Computed values

Calculations on the reaction Mo(C6H6)* + H2 → MoH(C6H6·H)* on amorphous Si3N4 with 4.3 NH2 and 4.3 NH per nm², carrying the product of Mo(C6H6)2 → Mo(C6H6)* + C6H6 (1.16 nm² cell, gas at 10 Pa) with transition-state theory on HSE06-D3(BJ)//r2SCAN+rVV10 (remark: not checked against measurements; a lower path may exist; includes a rearrangement of the surface; its edge-sharing tetrahedra may be unusually reactive; one patch of a glass that a learned potential made; the adsorbed molecule has a nearly broken bond; the precursor's own reaction is doubtful; the slab has a lower form; with estimated vibrations) yield an Arrhenius E<sub>a</sub> of the reaction from the adsorbed state at 250 °C of 0.84 eV, a log10 k<sub>fwd</sub> (k<sub>fwd</sub> in s⁻¹, adsorbed reactant) at 250 °C of 4.5 and a log10 of the forward rate per site in s⁻¹ at 250 °C, ignoring the reverse reaction of -4.5.
With transition-state theory on optB88-vdW//r2SCAN+rVV10, we obtain for the reaction C2H3O2* + H2 → AcOH + H* at a full inhibitor layer of acetic acid (bound by AcOH + OH* → C2H3O2* + H2O; 4.1 per nm²) on a-TiO<sub>2</sub> with a surface OH coverage of 4.1 per nm² (1.46 nm² cell, gas at 10 Pa) (remark: r2SCAN+rVV10 missed its lab check on layers' densities and losses; a higher saddle may lie on the way; one patch of a glass that a learned potential made) an Arrhenius E<sub>a</sub> of the reaction from the adsorbed state at 250 °C of 1.69 eV, a log10 k<sub>fwd</sub> (k<sub>fwd</sub> in s⁻¹, adsorbed reactant) at 250 °C of -4.8, a log10 of the backward rate constant (s⁻¹) at 250 °C of 10.7 and a log10 of the reactive sticking coefficient at 250 °C of -20.9.